DFT results

Q: What does r²SCAN on HSE06 geometries give for a C–S defect pair (C$_\text{i}$–S$_\text{Si}$) in diamond cubic Si [Fd$\bar{3}$m, cubic] (charge +1, spin 1/2, about Cs symmetry, nucleus: Si with 1 C at 1.89 Å and 3 Si at 2.34 to 2.43 Å, 1.89 Å from the atom with the most spin)?
A: The net spin on the atom (in its Voronoi cell) is 0.009 electrons.